We ran r2SCAN+rVV10 on the non-polar Pbcn phase of HfO2 with 6.25% of the cations replaced by Eu and 1.56% of the O sites vacant for charge compensation (zero external stress, random alloy modelled by one Hf30Eu2O63 SQS) (remark: not checked against measurements) and found that its energy relative to the polar orthorhombic Pca2_1 phase is 85.7 meV per formula unit.